r2SCAN+rVV10 gives Cs<sub>12</sub>GeSe<sub>12</sub>Zn<sub>5</sub> in #1 a heat of formation of -1.19 eV/atom. r2SCAN gives ZrSiO in Cmcm a heat of formation of -1.87 eV/atom.